{"formula": "Y₂RhAg", "sg": "P4/mmm", "xc": "r²SCAN+rVV10", "shear modulus G [GPa]": 30, "Young's modulus (Y) [GPa]": 81}
{"formula": "ZnIn2SnP4", "sg": "I-4", "xc": "r²SCANh", "total (electronic + ionic) dielectric constant": 12}
{"formula": "PrPdAl", "sg": "P6̄2m", "xc": "r2SCAN", "shear modulus G [GPa]": 35, "Young's modulus (Y) [GPa]": 92}
{"formula": "mercury chromite", "sg": "Fd3̄m", "xc": "Boltzmann equation in r²SCAN", "remark": "without scattering by spins", "ratio of maximum to minimum directional lattice thermal conductivity at 300 K from the Boltzmann transport equation with the r2SCAN functional": 1.00, "smallest principal value of the lattice thermal conductivity tensor at 300 K from the Boltzmann transport equation with r²SCAN [W/(m K)]": 9.95, "isotropic average of the lattice thermal conductivity at 300 K at the r2SCAN level [W/(m K)]": 9.95}